Calculated properties

Formula, Space group, Method, E_f [eV/atom]
Sn4S5O, "Cm, No. 8", rVV10, -0.61
Ba2MgCu, "R3m, No. 160", r2SCAN, 0.03